compound  case  functional  remark  result
Ruddlesden-Popper Sr3Ti2O7 supercell (2 f.u.) containing 2 K on the Sr sublattice and 2 Ta on the Ti sublattice  lowest arrangement found, stress-free, space group C2, the ideal Ruddlesden-Popper cell's axes a ≤ b, single domain at 0 K and fixed strain  r²SCAN+rVV10 with PBEsol's Born charges and ε∞  this method missed its lab check  directionally averaged static relative permittivity εr 59.8; a-axis static dielectric constant 82.0; total (electronic + ionic) dielectric constant along b 82.5; static dielectric tensor component εcc 14.8
tetragonal (P42/nmc) HfO2 with La on 6.25% of the cation sites and compensating vacancies on 1.56% of the O sites  clamped to the polar phase's (111) plane at +1% biaxial strain, in its own lowest orientation, one quasi-random Hf30La2O63 cell  r²SCAN+rVV10  this method missed its lab check; the tetragonal cell is distorted, and is tetragonal only on average  ⟨ε^S⟩, static relative permittivity 31.5; static relative permittivity perpendicular to the film plane, strain held fixed, 4-fold axis inclined about 55° to the normal 26.5; smallest eigenvalue of the static εr tensor at zero strain change 23.8; middle principal static relative permittivity at fixed strain 28.9; greatest principal value of the static relative permittivity tensor at zero strain change 41.8
ferroelectric orthorhombic phase of HfO2 with 25% Zr on cation sites, the dopants filling neighbouring cation layers perpendicular to [100] one after another  stress-free, Hf24Zr8O64 cell  r²SCAN+rVV10  -  ⟨ε^S⟩, static relative permittivity 21.9; εaa(0) at fixed strain, a being the long axis 19.3; static relative permittivity εr along the b axis at constant strain 23.8; clamped static relative permittivity along the polar axis c 22.5
perovskite GdScO3  (001) film at -1% biaxial strain, space group P21/m, pseudocubic axes a ≤ b, single domain at 0 K and fixed strain  PBEsol  not checked against measurements  directionally averaged static relative permittivity εr 25.4; static dielectric constant perpendicular to the film 26.1; a-axis static dielectric constant 22.5; total (electronic + ionic) dielectric constant along b 27.7; static dielectric tensor component εcc 26.0